Simulation summary

BiC<sub>2</sub>O<sub>6</sub>Sb in R3m, rhombohedral by r2SCAN+rVV10 -> mean electron mass 0.39 electron masses
L12 Pt<sub>3</sub>Zr in Pm-3m, cubic by MACE-MPA-0 (machine-learned potential) -> energy of formation -1.02 eV per atom [lab value: Pt3Zr (P63/mmc): formation enthalpy -552 kJ/mol (298 K)]
PSSe<sub>2</sub>Zn in P-1, triclinic by LDA -> energy of formation -0.35 eV per atom
RuB in P-6m2 by r2SCAN -> resistivity at 300 K 6.6 μΩ cm